HfZrO4 in Pc, F on O's site next to a vacancy of Hf, an ordered alloy
functional: hybrid DFT (HSE06)
remark: F_O–v_Hf can rearrange into a lower defect; v_Hf can rearrange into a lower defect
association energy (F$_{\mathrm{O}}^{•}$ + Va$_{\mathrm{Hf}}$′′′′ ⇌ (F$_{\mathrm{O}}$–Va$_{\mathrm{Hf}}$)′′′, > 0 is attractive): 1.55 eV